bcc Fe, Mn on a lattice site (Mn_{Fe}), 3.12% Mn / DFT (PBEsol) / density of states N(E) averaged over approximately E_F ± 0.4 eV: 0.953 states/eV per atom / spin polarization around the Fermi energy: 35.37 % / net spin magnetization integrated over the cell: 66.28 Bohr magnetons / largest atomic spin magnetic moment: 2.252 Bohr magnetons
ordered Cd₀.₅Zn₀.₅O (Cm), Mn-for-Zn substitution (Mn_{Zn}), under +3% of biaxial strain in the (10-10) plane (on the ordered crystal's own axes), 11.1% Mn / DFT (r2SCAN) / net spin magnetization integrated over the cell: 4.926 Bohr magnetons / largest atomic spin magnetic moment: 3.902 Bohr magnetons
cubic Ti₂C, neutral vacancy on the Ti sublattice (V_{Ti}), 24-atom cell, C-rich / MACE-MPA-0 (machine-learned potential) / formation energy E_f: 3.19 eV
H₄NBr phase IV / DFT (PBEsol) / ΔE_f: -0.65 eV/atom [measured: H4NBr (solid, Pm-3m): formation enthalpy = -270.3 kJ/mol (298 K)]
half-Heusler ScAuSn(110) (F4̄3m), 9.1 Å film / PET-OMAD-S (machine-learned potential) / surface energy γ: 1.36 J m⁻²
B1 ScN(001), 6.8 Å film / DFT (PBE) / calculated VBM–CBM gap: 0.19 eV [measured: bulk ScN (Fm-3m): band gap = 0.9 eV]
ordered Sr₀.₅Ca₀.₅H₂(010) (Pmc2₁), 20.8 Å film / BLYP+D3(BJ) / CBM depth below vacuum: 0.45 eV
SnCuO2 (P4mm), sheet, 3 layers / PBE+D3(BJ) / average nearest-neighbor distance ⟨d_NN⟩: 2.021 Å / vertical distance between the top and bottom atoms: 10.22 Å / average interlayer distance d: 4.340 Å
HfTiO4 (I41/amd), (110) surface, 9.6 Å film / DFT (PBE) / valence band maximum below the vacuum level: 7.47 eV
PbMnI4 (R-3m), Br substituting for I (next to 3 Mn), 1 in 16 / PBE+D3(BJ) / energy of substitution: -0.24 eV
t-ZrO₂(100), 9.1 Å film / revTPSS / CBM depth below vacuum: 2.03 eV [measured: ZrO2 (phase not stated): electron affinity = 2.07 eV]
O4 Ru1 Ti1(110) (I4₁md), 6.9 Å film / DFT (PBEsol) / average nearest-neighbor distance ⟨d_NN⟩: 1.863 Å / distance between the top and bottom atomic planes of the slab: 6.690 Å / shortest nearest-neighbor distance: 1.811 Å
CrPtTe2 (P-3m1) / WC (remark: doubtful: it includes the strain energy of another functional's geometry) / ΔE_f: -0.01 eV/atom
B2 In1 N3, neutral vacancy on the N sublattice (V_{N}) in a sheet, 24-atom cell / DFT (LDA) / net spin magnetization integrated over the cell: 1 Bohr magnetons / largest atomic spin magnetic moment: 0.194 Bohr magnetons
Sn2Si3Ge5 (Cm), Sb substituting for Si (site 1 of 2), 1 in 9 / DFT (r2SCAN) / unit-cell parameter a: 7.107 Å / lattice parameter b: 20.53 Å / lattice parameter c: 4.142 Å / average distance from the impurity site to the 4 nearest atoms: 2.666 Å / relative change in volume per atom: 3.040 %
ordered Sn₀.₅Si₀.₅S₂ (P4̄m2), neutral vacancy on the Si sublattice (V_{Si}), 24-atom cell, from the pure elements / PET-OMat-S (machine-learned potential) (remark: doubtful: it includes the strain energy of another functional's geometry) / formation energy E_f: 5.04 eV
ordered In₀.₅Al₀.₅Sb(112̄0) (R3m), 9.1 Å film / PET-MAD-S 1.6+D3(BJ) (machine-learned potential) / surface energy γ: 0.64 J m⁻²
ordered Sn₀.₂Si₀.₈C (I4̄m2), Sb-for-Sn substitution (Sb_{Sn}), 1 in 5 / DFT (PBE) / calculated maximum bandgap in the neighbourhood of the Fermi energy: 1.138 eV / calculated energy separation between the highest filled and lowest empty states: 0.000 eV
Mn3 N1 Sn1 (R3̄m), C-for-N substitution (C_{N}), 1 in 6 / DFT (PBE) / density of states N(E) averaged over approximately E_F ± 0.4 eV: 0.733 states/eV per atom / net spin magnetization integrated over the cell: 0.000 Bohr magnetons / largest atomic spin magnetic moment: 2.276 Bohr magnetons
ordered Si₀.₅Sn₀.₂₅Ge₀.₂₅ (P31m) / DFT (r2SCAN) / calculated density: 4.267 g/cm3 / average nearest-neighbor distance ⟨d_NN⟩: 2.435 Å / unit-cell parameter a: 7.045 Å / lattice parameter c: 6.723 Å / mean interatomic distance between germanium and its 4 nearest neighbouring atoms: 2.471 Å / mean interatomic distance between tin and its 4 nearest neighbouring atoms: 2.607 Å
Br1 Ge2 N1 (Pmn2₁), 2D sheet, 1 layer / DFT (r2SCAN) / calculated VBM–CBM gap: 1.28 eV
vacancy-ordered double perovskite Rb₂PtI₆ / LAK / ΔE_f: -1.12 eV/atom
ordered TiSi₀.₅Ge₀.₅ (P2₁/m), neutral vacancy on the Ti sublattice (V_{Ti}) (site 4 of 4), 32-atom cell, from the pure elements / PET-OMAD-S (machine-learned potential) / formation energy E_f: 2.64 eV
InBNSb (P3m1) / DFT (PBEsol) / mean atomic volume: 17.2 Å3/atom
Hg1 Se1 Te1 Zn1(112̄0) (R3m), 6.5 Å film / DFT (PBEsol) / valence band maximum below the vacuum level: 5.30 eV
Bi1 O6 Sb1 Sr1 (P312) / DFT (PBEsol) / longitudinal wave speed c_L in a polycrystal: 4.801 km/s / aggregate shear-wave velocity V_S: 2.581 km/s / Debye temperature (elastic): 345.8 K
SrPbRu2O6 (I-42m) / DFT (PBEsol) (remark: doubtful: the cell and its end members may not have kept one structure) / mixing energy relative to SrRuO₃ and PbRuO₃ in the I4/mcm structure: 0.534 meV per atom
Li3GdAg4 (Im-3m) / LAK / magnetization M: 0.97 μB/atom
Au (Im3̄m) / DFT (PBEsol) / density of states N(E) averaged over approximately E_F ± 0.2 eV: 0.281 states/eV per atom / average Fermi velocity: 14.07 10⁵ m/s
Sc2Co (I4/mcm), (101) surface, 6.3 Å film / DFT (r2SCAN) / calculated VBM–CBM gap: 0.00 eV
ordered Ge₀.₃₇₅Sn₀.₃₇₅Si₀.₂₅ (Cm) / DFT (r2SCAN) (remark: doubtful: it includes the strain energy of another functional's geometry) / ΔE_f: 0.19 eV/atom
Co1 Mn1 Sn2 (Fm3̄m) / DFT (LDA) (remark: not the ground state) / density of states N(E) averaged over approximately E_F ± 0.4 eV: 1.312 states/eV per atom / spin polarization around the Fermi energy: -28.47 % / largest atomic spin magnetic moment: 2.172 Bohr magnetons